r2SCAN meta-GGA predicts that LaScGa<sub>2</sub> (P4/mmm) has an enthalpy of formation of -0.6 eV/atom.

DFT-LDA gives BeZn<sub>3</sub>S<sub>4</sub> (P-43m) (remark: doubtful: it includes the strain energy of another functional's geometry) an enthalpy of formation of -0.9 eV/atom.

SOGGA predicts that K<sub>3</sub>Na<sub>3</sub>Sb<sub>2</sub>AsH<sub>3</sub> (R3) (remark: doubtful: it includes the strain energy of another functional's geometry) has an enthalpy of formation of -0.2 eV/atom.

PET-OMat-S (machine-learned potential) gives NiAuTe (F-43m) an enthalpy of formation of 0.0 eV/atom.

r2SCAN+SOC gives Cu<sub>2</sub>IrHg (P4/mmm) an enthalpy of formation of 0.2 eV/atom.

BEEF-vdW gives Ta<sub>2</sub>VMoC<sub>4</sub> (R3m) an enthalpy of formation of -0.4 eV/atom.

vdW-DF-cx predicts that Hf<sub>2</sub>PdN (P6<sub>3</sub>/mmc) (remark: doubtful: it includes the strain energy of another functional's geometry) has an enthalpy of formation of -1.3 eV/atom.

optB88-vdW gives NbW3S8 (C2/m) (remark: doubtful: it includes the strain energy of another functional's geometry) an enthalpy of formation of -0.8 eV/atom.